beta-BaCu2S2 by r2SCAN+rVV10 => mean electron effective mass 0.31 m_e
Ca(N3)2 (Ccce) by r²SCAN => volume 13.4 Å³/atom